DFT results

We ran DFT-LDA on CaMgF4 (P4/mmm) (remark: doubtful: it includes the strain energy of another functional's geometry) and found that its ΔE_mix vs. Fm-3m CaF2 and Fm-3m MgF2 is 41.12 meV atom⁻¹.